crystal, system, theory, remark, equilibrium charge state over the entire bandgap of amorphous InGaZnO4 [e]
Al-on-Ga substitutional defect near the amorphous Al2O3/amorphous InGaZnO4 heterointerface, "a-InGaZnO4 side, 6.3 Å from interface 1, site with 4 O nearest neighbors", HSE06, one site in one model; shallow levels aren't counted, 0.00
an O vacancy with added 2 H near the interface of amorphous HfO2 on amorphous InGaZnO4, 2.0 Å into the amorphous InGaZnO4 from interface 2, HSE06, one site in one model; shallow levels aren't counted; the passivant doesn't stay bonded at the defect, 4
interstitial In near the a-SiO2/a-InGaZnO4 interface (model 2), "0.6 Å inside a-SiO2 from interface 1, O coordination number 6 (q = +3) and 6 (q = +1)", r2SCAN, one site in one model; shallow levels aren't counted; includes a wider rearrangement of the stack, 3